Simulation summary

According to r2SCAN+rVV10, (0001)-oriented wurtzite Al$_{0.67}$Sc$_{0.33}$N between shorted (111)-oriented platinum electrodes (8 cation planes thick, ordered alloy with zigzag chains of the rarer cation, fcc Pt strained to fit the film, abrupt single-domain model, polarized from bottom to top, with one added N atom in the layer of cation plane 6 from the bottom, one per 55 Å², neutral cell, planes counted from the interface that the polarization points away from) (remark: not checked against measurements) has a layer-averaged cation Bader charge (cation layer 1) of 2.23 e, a layer-averaged cation Bader charge (cation layer 2) of 2.23 e, a layer-averaged cation Bader charge (cation layer 3) of 2.23 e, a layer-averaged cation Bader charge (cation layer 4) of 2.23 e, a layer-averaged cation Bader charge (cation layer 5) of 2.23 e and a layer-averaged cation Bader charge (cation layer 6) of 2.22 e.
According to ωB97X-D3(BJ), the transition state of the gas-phase ligand exchange Pt(acac)2 + SiCl4 → Pt(acac)Cl + SiCl3OC(CH3)(CHC(CH3)(O)) (singlet path, step 1 of 2; acac: acetylacetonate) has an imaginary frequency ν‡ (absolute value) of 148 cm⁻¹ and a sum of Hirshfeld charges on the atoms of the first reactant of 0.28 e.
At the ωB97M-V/SMD//B3LYP-D4 level, Al–N bond cleavage in Al(OH)F(H$_2$O)-NHAl(OH)$_2$(H$_2$O) (a cluster model of AlN) by HF$_2$⁻ in aqueous solution (3 extra explicit H2O, [etchant] = 1 M, incoming ligand coordinates to the metal first) (remark: this method missed its lab check; no saddle was found, so a constrained structure stands in for it; includes the metal's uptake of water; the metal may hold too few waters; forms with a further bridge, which can be much lower, were left out) shows a TS3 free energy vs. free reactants (Al-N bond rupture, 25 °C) of -29.1 kJ mol⁻¹.
According to r2SCAN+rVV10, a 4-atom Sn cluster on bare C54-TiSi$_2$(001) (adsorbed without reacting with the surface) (remark: this method missed its lab check; the thin slab distorts; the surface is metastable, as it has a lower form) has an energy difference between heaped or upright and flat-lying structures (former minus latter) of 1.38 eV.